Calculations on Mo(cyclo-C(CHCH₃)CHCHCHCHCH)* → Mo* + cyclo-C(CHCH₃)CHCHCHCHCH* on Mo(111) with optB88-vdW//rev-vdW-DF2 (remark: this method puts whole depositions too far uphill) yield an energy change of the surface reaction, each species adsorbed on its own of 0.25 eV.

With RPBE//rev-vdW-DF2, we obtain for the reaction Pt(MeCp)(CH3)3* + H* → Pt(MeCp)(CH3)2* + CH4* on Si-terminated PtSi(011) (axes b < a < c) (remark: this method puts whole depositions too far uphill) an energy change of the surface reaction, each species adsorbed on its own of -1.21 eV.

With rev-vdW-DF2//r2SCAN+rVV10, we obtain for the reaction NMe2* → MeN=CH2* + H* (ligand's decomposition on a metal; following HNMe2 → NMe2* + H) on clean Ru(0001) (surface cell area 1.01 nm²) (remark: not checked against measurements) an energy of the products relative to the reactants of -0.32 eV.

Calculations on the reaction [C2H6N]* + Mo(C6H6)2 → [C2H6N]Mo(C6H6)* + C6H6 at a full inhibitor layer of bis(dimethylamino)dimethylsilane (bound by SiMe2(NMe2)2 → SiC4H12N* + C2H6N*; 1.1 per nm²), less one molecule per cell, on pristine TiN(100) (1.78 nm² surface unit cell) with rev-vdW-DF2//r2SCAN+rVV10 (remark: not checked against measurements; a structure isn't fully relaxed; its electronic state is in doubt) yield an E(adsorbed products) − E(separated reactants) of -1.03 eV and an overall reaction energy, separated reactants to separated products of -0.59 eV.

Calculations on the reaction Hf(NMe2)3* → Hf(NMe2)2* + NMe2* (further dissociation; following Hf(NMe2)4 → Hf(NMe2)3* + NMe2*; the grafted Hf is bonded to three O of the surface) on bare (101) face of anatase-phase TiO₂ (surface cell area 1.16 nm²) with r2SCAN+rVV10 (remark: not checked against measurements) yield an energy of the products relative to the reactants of 1.53 eV.

Calculations on the etch step (*Si)2SiCl2 + Cl(g) → (*Si)SiCl3 + *Si• (Cl• breaking the Si-Si back bond; once the site has reacted with 1 Cl2) on Si(100)-(2×1), with one Cl on each dimer atom (1.18 nm² cell) with rev-vdW-DF2//r2SCAN+rVV10 (remark: not checked against measurements; includes the strain of a crowded layer; the path was followed in a higher electronic state; without the halogen atom's spin-orbit coupling) yield a reaction energy with the separated reactants as the zero of energy of -2.47 eV.

With optB88-vdW//rev-vdW-DF2, we obtain for Rh(CH₂CHCH₂)* + O* → Rh* + CH₂CHCH₂O* on Rh(111) (remark: this method puts whole depositions too far uphill) an energy change of the surface reaction, each species adsorbed on its own of 0.89 eV.

Calculations on the NiHCl + H → NiCl + H₂ reaction with all species adsorbed on Al/Ni-terminated NiAl(110) with optB88-vdW//rev-vdW-DF2 (remark: this method puts whole depositions too far uphill) yield an energy change of the surface reaction, each species adsorbed on its own of 0.57 eV.

Calculations on the reaction Cl* + H* → HCl(g) (recombinative desorption) at neighbouring atoms of two dimers in one row (Ge-Cl and Ge-H) on otherwise clean germanium(001)-2×1, strained by −1.5% in-plane (surface cell area 2.48 nm²) with HSE06-D3(BJ)//r2SCAN+rVV10 (remark: not checked against measurements) yield a reaction energy including product desorption of 1.69 eV, an energy of reaction to the adsorbed products (desorption not included) of 1.29 eV and an energy of desorption of the gaseous product of 0.40 eV.

Calculations on the reaction SiI2OC(CH3)(CHC(CH3)(O))* → SiIOC(CH3)(CHC(CH3)(O))* + I* on Si-terminated CoSi2(111) with r2SCAN+rVV10//rev-vdW-DF2 (remark: not checked against measurements) yield an energy change of the surface reaction, each species adsorbed on its own of -0.35 eV.

Calculations on the reaction Co(acac)2* + H* → Co(acac)* + Hacac* on Co/Si-terminated CoSi(100) (Hacac: acetylacetone (enol), acac: acetylacetonate) with rev-vdW-DF2 (remark: this method puts whole depositions too far uphill) yield an energy change of the surface reaction, each species adsorbed on its own of -0.37 eV.

Calculations on the surface reaction CH₂CHOH_ads → CH₂COH_ads + H_ads on single-crystal Ir(111) with r2SCAN+rVV10//rev-vdW-DF2 (remark: not checked against measurements) yield an energy change of the surface reaction, each species adsorbed on its own of -0.39 eV.

Calculations on the reaction O-H* + SnCl4 → O-SnCl3* + HCl on methylated a-SiO₂ (SiOCH model) with 2.8 Si-CH₃ and 1.4 OH per nm² (1.45 nm² surface unit cell) with rev-vdW-DF2//r2SCAN+rVV10 (remark: not checked against measurements; one patch of a glass that a learned potential made; the slab may have a lower form) yield an E(adsorbed products) − E(separated reactants) of 0.02 eV, an overall reaction energy, separated reactants to separated products of 0.31 eV and an energy required to desorb the gaseous product of 0.29 eV.

Calculations on the reaction Mo((CH3)3CN)(NH3)* → Mo((CH3)3CN)* + NH3* on Mo/N-terminated β-Mo2N(001) with RPBE//rev-vdW-DF2 (remark: this method puts whole depositions too far uphill; the program warned about an electronic state) yield an energy change of the surface reaction, each species adsorbed on its own of -0.07 eV.

Calculations on decomposition of adsorbed SiHCH₃ to adsorbed CH₃ and adsorbed SiH on Ni/Si-terminated NiSi(111) with r2SCAN+rVV10//rev-vdW-DF2 (remark: not checked against measurements) yield an energy change of the surface reaction, each species adsorbed on its own of -1.14 eV.

Calculations on the reaction ScCp2Cl* + Al(N(CH3)2)2* → ScCp2* + Al(N(CH3)2)2Cl* on Al/Sc-terminated Al3Sc(111) with optB88-vdW//rev-vdW-DF2 (remark: this method puts whole depositions too far uphill) yield an energy change of the surface reaction, each species adsorbed on its own of -0.01 eV.

With optB88-vdW//rev-vdW-DF2, we obtain for MoF₃* → MoF₂* + F* on the Si-terminated (101̄1) surface of hexagonal MoSi₂ (remark: this method puts whole depositions too far uphill; the surface itself rearranges; a bond is so stretched that an adsorbate may be little more than its pieces) an energy change of the surface reaction, each species adsorbed on its own of -0.31 eV.

Calculations on bond scission in CHCCCHC* giving CHCC* and CHC* on C49-TiSi₂(021) terminated by Si atoms (lattice constants a < c < b) with RPBE//rev-vdW-DF2 (remark: not checked against measurements; the surface itself rearranges) yield an energy change of the surface reaction, each species adsorbed on its own of 0.14 eV.

With optB88-vdW//rev-vdW-DF2, we obtain for the elementary step RuCl₄* + AlCl₃* → AlCl₄* + RuCl₃* on Al-terminated RuAl(100) (remark: this method puts whole depositions too far uphill; a bond is so stretched that an adsorbate may be little more than its pieces) an energy change of the surface reaction, each species adsorbed on its own of -0.29 eV.

Calculations on cleavage of hydrogen from surface-bound CH₃CH₂CH₂, with CH₃CH₂CH and H both staying adsorbed, on Al₃Ta(110) terminated by aluminum with RPBE//rev-vdW-DF2 (remark: not checked against measurements) yield an energy change of the surface reaction, each species adsorbed on its own of 0.69 eV.

Calculations on cleavage of hydrogen from surface-bound CH₃CH(CH₃)OH, with CH₃CH(CH₃)O and H both staying adsorbed, on Al₃Ti(110) terminated by aluminum with optB88-vdW//rev-vdW-DF2 (remark: not checked against measurements) yield an energy change of the surface reaction, each species adsorbed on its own of -0.94 eV.

Calculations on the reaction N-H* + HfCp(NMe2)3 → N-Hf(C5H5)(NMe2)2* + HNMe2 (HfCp(NMe2)3 = (cyclopentadienyl)tris(dimethylamido)hafnium) at a full inhibitor layer of butylamine (bound by BuNH2 → C4H11N*; 1.7 per nm²) on a-Si₃N₄ surface bearing 4.3 NH₂ groups and 4.3 NH groups per nm² (1.16 nm² surface unit cell) with optB88-vdW//r2SCAN+rVV10 (remark: not checked against measurements; a spectator ligand has slipped on or left its metal; its edge-sharing tetrahedra may be unusually reactive; one patch of a glass that a learned potential made; the slab has a lower form) yield an E(adsorbed products) − E(separated reactants) of -0.83 eV.

With optB88-vdW//r2SCAN+rVV10, we obtain for the reaction [C4H9S]* + Hf(NMe2)4 → NMe2* + [C4H9S]Hf(NMe2)3 (Hf(NMe2)4 = tetrakis(dimethylamido)hafnium) at a full inhibitor layer of butanethiol (bound by BuSH + OH* → C4H9S* + H2O; 5.2 per nm²) on amorphous InGaZnO₄ surface bearing 6.9 OH groups per nm² (1.16 nm² surface unit cell) (remark: not checked against measurements; one patch of a glass that a learned potential made; the separated products may be too high; the slab has a lower form) an overall reaction energy, separated reactants to separated products of 1.10 eV.

With RPBE//rev-vdW-DF2, we obtain for the reaction SiBrI* → SiI* + Br* on Si-terminated Mo3Si(110) (remark: not checked against measurements) an energy change of the surface reaction, each species adsorbed on its own of -0.08 eV.